crystal; space group; functional; remark; ΔH_f [eV/atom]
yttrium indium aluminum nitride YInAlN3; C2/m; PBE+D2; doubtful: it includes the strain energy of another functional's geometry; -0.84
gold zinc tin selenide Au2ZnSnSe4; I-42m; PET-OMat-S (machine-learned potential); -; -0.25
ordered Sn0.25Si0.25Ge0.5; Cm; PBE; -; 0.08
silver lutetium oxide AgLuO2; I4_1/amd; r2SCAN; -; -2.36
platinum palladium nickel silicide PtPd2NiSi4; Pm; MACE-MPA-0 (machine-learned potential); -; -0.57
intermetallic CeIr2Ga2; I4/mmm; LDA; doubtful: it includes the strain energy of another functional's geometry; -0.62
Ge9C; Cm; LDA; doubtful: it includes the strain energy of another functional's geometry; 0.22
lithium copper silver oxide LiCuAg6O4; C2; PBE; -; -0.36